First-principles data

tetragonal La6FeBr10 (#76) / r2SCAN+rVV10 / 5d orbital population per La atom (occupied states) 1.9 / barycentre of the filled part of the La 5d band referenced to the valence band edge E_v -2.75 eV / 4f orbital population per La atom (occupied states) 0.2 / barycentre of the filled part of the La 4f band referenced to the valence band edge E_v -2.10 eV / 3d orbital population per Fe atom (occupied states) 6.8 / barycentre of the filled part of the Fe 3d band referenced to the valence band edge E_v -1.19 eV
tetragonal MgAu4Zn2 (#139) / r2SCAN / 5d orbital population per Au atom (occupied states) 9.8 / centroid of the occupied Au 5d PDOS (E_F = 0) -4.82 eV / 3d orbital population per Zn atom (occupied states) 10 / centroid of the occupied Zn 3d PDOS (E_F = 0) -7.75 eV
monoclinic LaPTe (#11) / r2SCAN+rVV10 / 5d orbital population per La atom (occupied states) 2.1 / centroid of the occupied La 5d PDOS (E_F = 0) -2.75 eV / 4f orbital population per La atom (occupied states) 0.2 / centroid of the occupied La 4f PDOS (E_F = 0) -1.37 eV / 3p orbital population per P atom (occupied states) 3.5 / centroid of the occupied P 3p PDOS (E_F = 0) -2.79 eV
K2NaAgCl4 (Imma) / r2SCAN+rVV10 / 3p orbital population per K atom (occupied states) 6.0 / barycentre of the filled part of the K 3p band referenced to the valence band edge E_v -12.24 eV / 4d orbital population per Ag atom (occupied states) 9.9 / barycentre of the filled part of the Ag 4d band referenced to the valence band edge E_v -1.40 eV / 3p orbital population per Cl atom (occupied states) 5.7 / barycentre of the filled part of the Cl 3p band referenced to the valence band edge E_v -2.18 eV
cubic Ba4Cu3O6Se (#229) / r2SCAN / 5p orbital population per Ba atom (occupied states) 5.9 / centroid of the occupied Ba 5p PDOS (E_F = 0) -12.07 eV / 3d orbital population per Cu atom (occupied states) 9.3 / centroid of the occupied Cu 3d PDOS (E_F = 0) -2.86 eV / 2p orbital population per O atom (occupied states) 5.2 / centroid of the occupied O 2p PDOS (E_F = 0) -3.06 eV
tetragonal BiFe(AsO4)2 (#119) / r2SCAN+U / 6s orbital population per Bi atom (occupied states) 1.9 / barycentre of the filled part of the Bi 6s band referenced to the valence band edge E_v -7.49 eV / 6p orbital population per Bi atom (occupied states) 1.1 / barycentre of the filled part of the Bi 6p band referenced to the valence band edge E_v -5.01 eV / 3d orbital population per Fe atom (occupied states) 5.6 / barycentre of the filled part of the Fe 3d band referenced to the valence band edge E_v -7.57 eV
tetragonal SrPtGa3 (#107) / r2SCAN / 5d orbital population per Pt atom (occupied states) 9.1 / centroid of the occupied Pt 5d PDOS (E_F = 0) -3.52 eV / 4s orbital population per Ga atom (occupied states) 1.2 / centroid of the occupied Ga 4s PDOS (E_F = 0) -6.33 eV / 4p orbital population per Ga atom (occupied states) 2.2 / centroid of the occupied Ga 4p PDOS (E_F = 0) -3.13 eV
orthorhombic Mn3SiO4F2 (#62) / r2SCAN+U / 3d orbital population per Mn atom (occupied states) 5.2 / barycentre of the filled part of the Mn 3d band referenced to the valence band edge E_v -2.29 eV / 3p orbital population per Si atom (occupied states) 0.9 / barycentre of the filled part of the Si 3p band referenced to the valence band edge E_v -5.61 eV / 2p orbital population per O atom (occupied states) 5.2 / barycentre of the filled part of the O 2p band referenced to the valence band edge E_v -4.16 eV
hexagonal Y3AgGeS7 (#173) / r2SCAN / 4d orbital population per Ag atom (occupied states) 9.7 / barycentre of the filled part of the Ag 4d band referenced to the valence band edge E_v -3.88 eV / 4d orbital population per Y atom (occupied states) 1.7 / 4s orbital population per Ge atom (occupied states) 1.2 / barycentre of the filled part of the Ge 4s band referenced to the valence band edge E_v -10.11 eV / 4p orbital population per Ge atom (occupied states) 2.2
CmB3O6 (C2/c) / r2SCAN / number of electrons in occupied 6d states per curium atom 1.1 / center of gravity of occupied Cm 6d states relative to the valence band edge E_v -3.61 eV / number of electrons in occupied 5f states per curium atom 7.1 / center of gravity of occupied Cm 5f states relative to the valence band edge E_v -0.70 eV / 2p orbital population per B atom (occupied states) 1.1 / barycentre of the filled part of the B 2p band referenced to the valence band edge E_v -5.90 eV
trigonal Rh2Ir (#164) / r2SCAN / 4d orbital population per Rh atom (occupied states) 8.1 / centroid of the occupied Rh 4d PDOS (E_F = 0) -3.18 eV / 5d orbital population per Ir atom (occupied states) 7.8 / centroid of the occupied Ir 5d PDOS (E_F = 0) -3.87 eV
orthorhombic Er2AlSi2 (#71) / r2SCAN / 5d orbital population per Er atom (occupied states) 2.3 / centroid of the occupied Er 5d PDOS (E_F = 0) -2.15 eV / 3p orbital population per Al atom (occupied states) 2.2 / centroid of the occupied Al 3p PDOS (E_F = 0) -3.48 eV / 3p orbital population per Si atom (occupied states) 3.0 / centroid of the occupied Si 3p PDOS (E_F = 0) -3.08 eV
orthorhombic CuNiPt2O6 (#65) / r2SCAN+U / 2p orbital population per O atom (occupied states) 4.9 / barycentre of the filled part of the O 2p band referenced to the valence band edge E_v -4.50 eV
rhombohedral LaCuAu4In2 (#166) / r2SCAN / 5d orbital population per Au atom (occupied states) 9.6 / centroid of the occupied Au 5d PDOS (E_F = 0) -4.83 eV / 5s orbital population per In atom (occupied states) 1.3 / centroid of the occupied In 5s PDOS (E_F = 0) -5.98 eV / 5p orbital population per In atom (occupied states) 2.4 / centroid of the occupied In 5p PDOS (E_F = 0) -3.43 eV
orthorhombic La2Al (#62) / r2SCAN / 5d orbital population per La atom (occupied states) 2.3 / centroid of the occupied La 5d PDOS (E_F = 0) -1.44 eV / 4f orbital population per La atom (occupied states) 0.1 / centroid of the occupied La 4f PDOS (E_F = 0) -0.88 eV / 3p orbital population per Al atom (occupied states) 2.1 / centroid of the occupied Al 3p PDOS (E_F = 0) -1.35 eV
orthorhombic Ru6ZnGa5 (#65) / r2SCAN / 4p orbital population per Ga atom (occupied states) 2.1 / centroid of the occupied Ga 4p PDOS (E_F = 0) -3.93 eV
Y3Zn4Sn2 (C2/m) / r2SCAN / 4d orbital population per Y atom (occupied states) 2.4 / centroid of the occupied Y 4d PDOS (E_F = 0) -2.01 eV / 3d orbital population per Zn atom (occupied states) 9.9 / centroid of the occupied Zn 3d PDOS (E_F = 0) -7.39 eV / 5s orbital population per Sn atom (occupied states) 1.4 / centroid of the occupied Sn 5s PDOS (E_F = 0) -7.80 eV
Nb7Ni6 mu phase / r2SCAN / 4d orbital population per Nb atom (occupied states) 4.3 / centroid of the occupied Nb 4d PDOS (E_F = 0) -2.31 eV / 3d orbital population per Ni atom (occupied states) 8.7 / centroid of the occupied Ni 3d PDOS (E_F = 0) -2.44 eV
orthorhombic BaAuZn2Al (#44) / r2SCAN / 3p orbital population per Al atom (occupied states) 3.0 / centroid of the occupied Al 3p PDOS (E_F = 0) -2.54 eV
Li5YS4 (Immm) / r2SCAN / 4d orbital population per Y atom (occupied states) 1.9 / 3p orbital population per S atom (occupied states) 5.2 / barycentre of the filled part of the S 3p band referenced to the valence band edge E_v -1.82 eV
monoclinic Rb3La2YTe6 (#12) / r2SCAN+rVV10 / 4p orbital population per Rb atom (occupied states) 6.0 / barycentre of the filled part of the Rb 4p band referenced to the valence band edge E_v -10.85 eV / 5d orbital population per La atom (occupied states) 1.8 / 4f orbital population per La atom (occupied states) 0.2 / barycentre of the filled part of the La 4f band referenced to the valence band edge E_v -0.76 eV / 4d orbital population per Y atom (occupied states) 1.8
orthorhombic La2Pd4In5 (#69) / r2SCAN / 5s orbital population per In atom (occupied states) 1.0 / centroid of the occupied In 5s PDOS (E_F = 0) -6.10 eV / 5p orbital population per In atom (occupied states) 2.1 / centroid of the occupied In 5p PDOS (E_F = 0) -2.91 eV
triclinic ZnGa5Al2 (#2) / r2SCAN / 3p orbital population per Al atom (occupied states) 1.9 / centroid of the occupied Al 3p PDOS (E_F = 0) -4.85 eV
orthorhombic Cu7Zn2Al2 (#44) / r2SCAN / 3d orbital population per Cu atom (occupied states) 9.8 / centroid of the occupied Cu 3d PDOS (E_F = 0) -3.36 eV / 3d orbital population per Zn atom (occupied states) 10 / centroid of the occupied Zn 3d PDOS (E_F = 0) -7.77 eV / 3p orbital population per Al atom (occupied states) 3.0 / centroid of the occupied Al 3p PDOS (E_F = 0) -3.69 eV
orthorhombic CaIn2Sn2 (#63) / r2SCAN / 5s orbital population per In atom (occupied states) 1.3 / centroid of the occupied In 5s PDOS (E_F = 0) -4.90 eV / 5p orbital population per In atom (occupied states) 1.9 / centroid of the occupied In 5p PDOS (E_F = 0) -3.54 eV / 5s orbital population per Sn atom (occupied states) 1.7 / centroid of the occupied Sn 5s PDOS (E_F = 0) -6.81 eV
monoclinic Sr5Sn2 (#15) / r2SCAN / 5s orbital population per Sn atom (occupied states) 1.7 / centroid of the occupied Sn 5s PDOS (E_F = 0) -6.90 eV / 5p orbital population per Sn atom (occupied states) 4.4 / centroid of the occupied Sn 5p PDOS (E_F = 0) -1.43 eV
MnWO4 (P21/c) / r2SCAN+U / 3d orbital population per Mn atom (occupied states) 5.1 / barycentre of the filled part of the Mn 3d band referenced to the valence band edge E_v -2.48 eV / 5d orbital population per W atom (occupied states) 3.0 / barycentre of the filled part of the W 5d band referenced to the valence band edge E_v -5.72 eV / 2p orbital population per O atom (occupied states) 5.0 / barycentre of the filled part of the O 2p band referenced to the valence band edge E_v -4.09 eV
monoclinic RbKVSeS2 (#12) / r2SCAN+rVV10 / 4p orbital population per Rb atom (occupied states) 6.0 / barycentre of the filled part of the Rb 4p band referenced to the valence band edge E_v -11.12 eV / 3p orbital population per K atom (occupied states) 6.0 / barycentre of the filled part of the K 3p band referenced to the valence band edge E_v -13.93 eV / 3d orbital population per V atom (occupied states) 3.8 / barycentre of the filled part of the V 3d band referenced to the valence band edge E_v -2.58 eV
orthorhombic NaClO4 (Cmcm) / r2SCAN / 3p orbital population per Cl atom (occupied states) 1.4 / barycentre of the filled part of the Cl 3p band referenced to the valence band edge E_v -7.22 eV / 2p orbital population per O atom (occupied states) 4.7 / barycentre of the filled part of the O 2p band referenced to the valence band edge E_v -2.69 eV
Sr2TiPt4Ga3 (P-4m2) / r2SCAN / 4p orbital population per Ga atom (occupied states) 2.4 / centroid of the occupied Ga 4p PDOS (E_F = 0) -3.25 eV
hexagonal Nd3FeGaS7 (#173) / r2SCAN / 5d orbital population per Nd atom (occupied states) 1.8 / 3d orbital population per Fe atom (occupied states) 6.4 / barycentre of the filled part of the Fe 3d band referenced to the valence band edge E_v -3.24 eV / 4s orbital population per Ga atom (occupied states) 0.9 / barycentre of the filled part of the Ga 4s band referenced to the valence band edge E_v -8.59 eV / 4p orbital population per Ga atom (occupied states) 1.7
hexagonal Ba3Ir (#193) / r2SCAN+rVV10 / 5p orbital population per Ba atom (occupied states) 6.0 / centroid of the occupied Ba 5p PDOS (E_F = 0) -13.97 eV / 5d orbital population per Ir atom (occupied states) 8.8 / centroid of the occupied Ir 5d PDOS (E_F = 0) -1.82 eV